Calculated properties

r2SCAN with HSE06 band edges gives Sn on In's site in Bi3InMo2O12 (C2/c) (remark: further charges may be stable) a (+1/0) defect level above the top of the valence band of 3.18 eV and a (+1/0) defect level below the bottom of the conduction band of 0.78 eV.